Simulation summary

## BiBr (C2/m)
r²SCAN+D4 results
V/N: 35.3 Å³/atom

## B2NAs (R3m)
MACE-MPA-0 (machine-learned potential) results
wavenumber of the lowest-lying optical phonon at the Brillouin zone centre (negative if imaginary): 256.7 cm-1